Computed values

| formula | space group | case | functional | remark | result |
|---|---|---|---|---|---|
| NbW5Mo4 | P4/mmm | - | MACE-MPA-0 (machine-learned potential) | - | formation energy 0.0 eV per atom |
| ErAgTe2 | P-421m | (001) surface, 9.4 Å film | HSE06 | - | largest spin moment on one atom 2.966 μB |
| SnGe3SeTe3 | Cm | neutral vacant Te site (VTe) (next to 4 Ge and 2 Sn), vs. pure elements, 48 atoms/cell | vdW-DF2 | doubtful: it includes the strain energy of another functional's geometry | formation energy 1.2 eV |
| ordered GaAs0.5Sb0.5 | P1 | Te at the As position (TeAs) (site 2 of 2), on 1 of 8 sublattice sites | PBEsol | doubtful | substitution energy 0.5 eV |
| CrPd4Au4(100) surface | I4/mmm | 8.4 Å slab | MACE-MPA-0 (machine-learned potential) | not the ground state | surface energy 1.4 J/m² |
| Mn2CoSn | F-43m | Zn at the Mn position (ZnMn) (next to 4 Co and 4 Mn), on 1 of 16 sublattice sites | HSE03 | - | density of states within about 0.4 eV of the Fermi level 0.187 states/eV per atom; spin polarisation near the Fermi level 40.46 %; net spin moment of the cell 67.01 μB; largest spin moment on one atom 3.920 μB |
| yttrium monosulphide | - | (001)-cut slab, approx. thickness 11 Å, Gd instead of the outermost Y | HSE06 | - | calculated band gap 0.0 eV |
| PdNi3 | R-3m | - | r²SCAN | - | density of states within about 0.2 eV of the Fermi level 1.174 states/eV per atom; mean Fermi velocity 3.144 10⁵ m/s; spin polarisation near the Fermi level -73.19 %; largest spin moment on one atom 0.867 μB |